Calculated properties

r2SCAN predicts that barium hydride iodide in P4/nmm has a theoretical density of 5.01 g/cm3, a decomposition energy (negative if stable) of -45 meV per atom and a cohesive energy of the solid of 3.32 eV per atom. When it is measured, the density is 4.8 g/cm³ (PbClF type, 298 K).